Simulation summary

Calculations on monoclinic Cs₂AgCoI₂Cl₄ in C2/m with DFT-PBEsol yield a mean electron mass of 1.62 m_e.
Calculations on monoclinic K₂PbSeTe in P2₁/m with r2SCAN+rVV10+SOC yield a mean electron mass of 0.43 m_e.
With AK13, we obtain for monoclinic Hg₂AlGa₃Se₄ in Cm a mean electron mass of 0.54 m_e.
Calculations on monoclinic Ga₄SeSTe₄ in Cm with DFT-HSE06 (remark: doubtful) yield a mean electron mass of 0.17 m_e.
Calculations on monoclinic TaNb₃N₄O₄ in C2 with OFR2 yield a mean electron mass of 0.38 m_e.
With v2-sregTM, we obtain for trigonal Pb₂Bi₂S₅ in P3̄m1 a mean electron mass of 0.25 m_e.
With DFT-HSE06, we obtain for HgSnS in P3m1 a mean electron mass of 0.23 m_e.
With LAK, we obtain for trigonal AlGeO₃ in P3̄1m a mean electron mass of 0.44 m_e.
Calculations on monoclinic Al₃GaS₄I₄ in Cm with rVV10 yield a mean electron mass of 0.40 m_e.
With r2SCAN+SOC, we obtain for triclinic RbSnCl₂I in P1̄ (remark: doubtful) a mean electron mass of 0.32 m_e.
With DFT-r2SCAN, we obtain for monoclinic Sr₄TeSeH₄ in P2/m a mean electron mass of 0.44 m_e.
Calculations on rhombohedral MgGa₂Te₄ in R3̄m with r2SCAN+D3(BJ) yield a mean electron mass of 0.10 m_e.